First-principles data

Formula; Space group; Case; Method; Remark; Result
NiSnBi; -; (11-20) surface slab, ~8 Å thick, indexed on the ordered crystal's axes; optPBE-vdW; doubtful; density of states within about 0.2 eV of the Fermi energy 0.473 states/eV per atom
Ga2Al2N3P; Cmm2; -; CAM-B3LYP; -; computed electronic band gap 3.8 eV
perovskite KZnF3; Pm-3m; -; HSE06@PBE; -; "computed widest DOS gap near the Fermi level E_F 6.293 eV; computed electronic gap between occupied and empty levels 6.293 eV"
URe3O12; Im-3m; -; PBEsol; -; formation energy from the elements -1.9 eV atom⁻¹
Nb4VC2N3; P3m1; -; AM05; -; density of states within about 0.4 eV of the Fermi energy 0.508 states/eV per atom
NiC2N2S2; C2/m; neutral v_N center, supercell of 42 atoms; vdW-DF; -; "net spin magnetization integrated over the cell 11 μ_B; largest atomic spin magnetic moment 1.329 μ_B"
RaIn2P2; P63/mmc; neutral In interstitial, 30-atom cell; EV93; doubtful: the moment doesn't fit the electron count, so bands are partly filled on this k-mesh; "net spin magnetization integrated over the cell 0.778 μ_B; largest atomic spin magnetic moment 0.025 μ_B"
BaCoF6 (11-20); R-3m; 10.9 Å thick layer; r²SCAN; -; surface energy 0.3 J m-2
Ga3Al5As8; Pm; neutral As_Ga center (site 2 of 3), 64-atom cell, μ_i = μ_i(pure element); r2SCAN+D3(BJ); doubtful: it includes the strain energy of another functional's geometry; formation energy 2.4 eV
SnBiSe; P3m1; -; r2SCAN+rVV10; -; "unit-cell edge length a 4.312 Å; length of lattice vector c 11.25 Å"
Cs2AgAuCl4F2; Fmmm; -; PBEsol; doubtful: two programs disagree under PBEsol; average electron effective mass 0.30 m0
HfWTi3C5; R3m; neutral Ti-on-Hf antisite, 40-atom cell, from the pure elements; HSE06; doubtful: it includes the strain energy of another functional's geometry; formation energy 0.0 eV
Ca2MgS3; Immm; -; PBEsol; -; volume per atom 21 Å³ per atom
CaPt3PdB; P6/mmm; Au substituting for Pd, 1 in 6; HSE06; -; density of states within about 0.4 eV of the Fermi energy 0.317 states/eV per atom
Sr3NiAg; C2/m; -; MACE-MPA-0 (machine-learned potential); -; "G_Hill 9.56 GPa; Young's modulus E in the Hill approximation 24.06 GPa; Poisson's ratio ν_H in the Hill approximation 0.259; polycrystalline longitudinal sound velocity 2.706 km s⁻¹; polycrystalline shear wave velocity 1.543 km s⁻¹; θ_D^el 155.3 K"
UOs2Si2; Fmmm; Sb_Si center, 1 of 16 replaced; SevenNet-0 (machine-learned potential); -; energy of substitution 1.7 eV